First-principles data

| crystal | symmetry | case | functional | remark | result |
|---|---|---|---|---|---|
| Nb2SiTe4 | #2 | - | r²SCAN+rVV10 | - | layer electron affinity 4.24 eV; layer thickness between outermost nuclei 3.76 Å; layer spacing in the crystal 7.18 Å; shortest contact between layers 3.90 Å |
| GaTe | #160 | - | r²SCAN+rVV10 | - | layer electron affinity 3.69 eV; layer thickness between outermost nuclei 4.95 Å; layer strain when freed -0.2 %; layer spacing in the crystal 8.46 Å; shortest contact between layers 4.23 Å |
| LuOI | #129 | - | r²SCAN+rVV10 | - | layer electron affinity 2.72 eV; layer thickness between outermost nuclei 5.90 Å; layer strain when freed 0.0 %; layer spacing in the crystal 9.16 Å; shortest contact between layers 4.26 Å |
| ZrGeTeSe3 | #36 | - | r²SCAN+rVV10 | - | layer electron affinity 4.17 eV; layer thickness between outermost nuclei 6.94 Å; layer spacing in the crystal 7.76 Å; shortest contact between layers 3.51 Å |
| MgHfCl6 | P-31c | - | r²SCAN+rVV10 | - | layer electron affinity 3.79 eV; layer thickness between outermost nuclei 2.82 Å; layer strain when freed 0.2 %; layer spacing in the crystal 5.85 Å; shortest contact between layers 3.67 Å |
| Sc2O2IBr | #12 | - | r²SCAN+rVV10 | - | layer electron affinity 3.75 eV; layer thickness between outermost nuclei 5.97 Å; layer strain when freed 0.0 %; layer spacing in the crystal 9.24 Å; shortest contact between layers 4.01 Å |
| GeSbTe | #52 | - | r²SCAN+rVV10 | - | layer electron affinity 3.76 eV; layer thickness between outermost nuclei 3.65 Å; layer spacing in the crystal 6.31 Å; shortest contact between layers 3.83 Å |
| NbSe2 | P-6m2 | layer: kind 2 of 3 | r²SCAN+rVV10 | - | layer electron affinity 5.52 eV; layer net moment 1 μB per formula unit; layer thickness between outermost nuclei 3.35 Å; layer strain when freed -0.2 %; layer spacing in the crystal 6.36 Å; shortest contact between layers 3.60 Å |
| La2SnBr8 | #12 | - | r²SCAN+rVV10 | - | layer electron affinity 3.66 eV; layer thickness between outermost nuclei 4.33 Å; layer spacing in the crystal 6.33 Å; shortest contact between layers 3.80 Å |
| Nd2(C3H2O6)3·6H2O | #155 | - | r²SCAN+rVV10 | 4f levels left out | layer electron affinity 1.85 eV; layer thickness between outermost nuclei 7.18 Å; layer strain when freed -4.1 %; layer spacing in the crystal 6.89 Å; shortest contact between layers 1.69 Å |
| HgC10N2H8Br2 | #65 | - | r²SCAN+rVV10 | - | layer electron affinity 3.81 eV; layer thickness between outermost nuclei 4.31 Å; layer spacing in the crystal 6.32 Å; shortest contact between layers 2.47 Å |
| CaAu2SnSe4 | I222 | - | r²SCAN+rVV10 | - | layer electron affinity 3.80 eV; layer thickness between outermost nuclei 3.26 Å; layer spacing in the crystal 4.44 Å; shortest contact between layers 3.33 Å |
| Na2TeBr6 | #148 | - | r²SCAN+rVV10 | - | layer electron affinity 4.26 eV; layer thickness between outermost nuclei 3.17 Å; layer strain when freed 0.0 %; layer spacing in the crystal 6.19 Å; shortest contact between layers 3.86 Å |
| VTe2 | #160 | - | r²SCAN+rVV10 | - | layer electron affinity 4.97 eV; layer net moment 1 μB per formula unit; layer thickness between outermost nuclei 3.47 Å; layer strain when freed -0.3 %; layer spacing in the crystal 6.92 Å; shortest contact between layers 4.04 Å |
| InS | #12 | - | r²SCAN+rVV10 | - | layer electron affinity 3.65 eV; layer thickness between outermost nuclei 3.11 Å; layer spacing in the crystal 4.09 Å; shortest contact between layers 3.41 Å |
| SiSb2 | #55 | - | r²SCAN+rVV10 | - | layer electron affinity 3.65 eV; layer thickness between outermost nuclei 6.63 Å; layer spacing in the crystal 8.03 Å; shortest contact between layers 3.54 Å |
| PaS2I | Pmmn | - | r²SCAN+rVV10 | - | layer electron affinity 5.47 eV; layer thickness between outermost nuclei 7.70 Å; layer spacing in the crystal 8.53 Å; shortest contact between layers 3.83 Å |
| ZrI2 | #11 | - | r²SCAN+rVV10 | - | layer electron affinity 3.80 eV; layer thickness between outermost nuclei 4.40 Å; layer strain when freed 0.0 %; layer spacing in the crystal 7.50 Å; shortest contact between layers 4.11 Å |
| NaAu2PSe4 | #23 | - | r²SCAN+rVV10 | - | layer electron affinity 3.61 eV; layer thickness between outermost nuclei 2.84 Å; layer spacing in the crystal 4.47 Å; shortest contact between layers 3.39 Å |
| TiSnS4 | #10 | - | r²SCAN+rVV10 | - | layer electron affinity 6.36 eV; layer thickness between outermost nuclei 2.88 Å; layer strain when freed 0.0 %; layer spacing in the crystal 5.83 Å; shortest contact between layers 3.61 Å |
| PdSb2S4 | #14 | - | r²SCAN+rVV10 | - | layer electron affinity 4.04 eV; layer thickness between outermost nuclei 2.50 Å; layer strain when freed -1.7 %; layer spacing in the crystal 4.34 Å; shortest contact between layers 3.32 Å |
| ZnHPO4·H2O | #2 | - | r²SCAN+rVV10 | - | layer electron affinity 1.12 eV; layer thickness between outermost nuclei 11.93 Å; layer spacing in the crystal 11.63 Å; shortest contact between layers 1.59 Å |
| Sn2TeBr2 | R-3m | - | r²SCAN+rVV10 | - | layer electron affinity 4.38 eV; layer thickness between outermost nuclei 7.05 Å; layer strain when freed -0.3 %; layer spacing in the crystal 9.91 Å; shortest contact between layers 3.85 Å |
| C2H7MnO8P | #14 | - | r²SCAN+U+rVV10 | - | layer electron affinity 1.24 eV; layer thickness between outermost nuclei 8.62 Å; layer spacing in the crystal 7.76 Å; shortest contact between layers 1.54 Å |